B2GP-PLYP-D3(BJ)//ωB97X-D3(BJ) predicts that the gas-phase dissociative electron attachment e⁻ + SbCl2(NCO) → SbCl2⁻ + NCO (remark: not checked against measurements; a ground state's spin is unsure) has a thermodynamic threshold energy at 0 K of 1.64 eV.

PBE0-D3(BJ)//ωB97X-D3(BJ) predicts that the process TiHCl3(g) + e⁻ → TiCl3(g) + H⁺(g) + 2e⁻ (remark: not checked against measurements) has a thermodynamic threshold energy at 0 K of 15.63 eV.

r²SCAN-D4//ωB97X-D3(BJ) predicts that the polar dissociation of an isolated RhCl(PF3) molecule to Rh(PF3)⁺ and Cl⁻ by electron impact (remark: not checked against measurements; a ground state's spin is unsure) has a thermodynamic threshold energy at 0 K of 7.59 eV.

ωB97M-V//ωB97X-D3(BJ) predicts that the gas-phase dissociative ionization e⁻ + AlCl2(SMe) → AlCl2 + SMe⁺ + 2 e⁻ (remark: not checked against measurements) has a thermodynamic threshold energy at 0 K of 13.02 eV.

ωB97M-V//ωB97X-D3(BJ) predicts that dissociative electron attachment to gas-phase IrClBr yielding IrCl⁻ + Br (remark: not checked against measurements; a ground state's spin is unsure) has a thermodynamic threshold energy at 0 K of 1.56 eV.

r²SCAN-D4//ωB97X-D3(BJ) gives the gas-phase dissociative ionization e⁻ + Mo(NtBu)F → MoF + NtBu⁺ (rearranged) + 2 e⁻ (remark: not checked against measurements) a thermodynamic threshold energy at 0 K of 10.61 eV.

CCSD(T)//ωB97X-D3(BJ) gives the gas-phase dissociative ionization e⁻ + AsH(iPr) → AsH + iPr⁺ + 2 e⁻ (remark: not checked against measurements) a thermodynamic threshold energy at 0 K of 9.67 eV.

r²SCAN-D4//ωB97X-D3(BJ) gives the gas-phase dissociative ionization e⁻ + SnMe2(NH2)2 → SnMe(NH2)2⁺ + CH3 + 2 e⁻ (remark: not checked against measurements) a thermodynamic threshold energy at 0 K of 8.92 eV.

PBE0-D3(BJ)//ωB97X-D3(BJ) gives the gas-phase ion-pair formation e⁻ + PHCl → PCl⁺ + H⁻ + e⁻ (remark: not checked against measurements) a thermodynamic threshold energy at 0 K of 11.65 eV.

B2GP-PLYP-D3(BJ)//ωB97X-D3(BJ) gives the SiH3⁺ + OH + 2e⁻ channel in electron ionization of gas-phase SiH3(OH) (remark: not checked against measurements) a thermodynamic threshold energy at 0 K of 13.22 eV.

B2GP-PLYP-D3(BJ)//ωB97X-D3(BJ) gives the gas-phase dissociative ionization e⁻ + Sn(vinyl)3 → Sn(vinyl)2⁺ + C2H3 + 2 e⁻ (remark: not checked against measurements) a thermodynamic threshold energy at 0 K of 9.54 eV.

CCSD(T)//ωB97X-D3(BJ) predicts that the CF2Cl⁺ + CF3⁻ channel in the electron-impact ion-pair dissociation of gas-phase C2F5Cl (parent molecule: chloropentafluoroethane) (remark: not checked against measurements) has a thermodynamic threshold energy at 0 K of 10.75 eV.

r²SCAN-D4//ωB97X-D3(BJ) gives the gas-phase dissociative ionization e⁻ + BMe(NH2)2 → BMe(NH2)⁺ + NH2 + 2 e⁻ (remark: not checked against measurements) a thermodynamic threshold energy at 0 K of 11.33 eV.

CCSD(T)//ωB97X-D3(BJ) predicts that the gas-phase DEA reaction WF4Cl + e⁻ → WF4 + Cl⁻ (remark: not checked against measurements) has a thermodynamic threshold energy at 0 K of -0.40 eV.

CCSD(T)//ωB97X-D3(BJ) gives the process CH3(g) + e⁻ → CH2(g) + H⁺(g) + 2e⁻ (remark: not checked against measurements) a thermodynamic threshold energy at 0 K of 18.30 eV.

ωB97M-V//ωB97X-D3(BJ) predicts that the gas-phase dissociative ionization e⁻ + GaH(OiPr) → Ga(OiPr)⁺ + H + 2 e⁻ (remark: not checked against measurements) has a thermodynamic threshold energy at 0 K of 9.83 eV.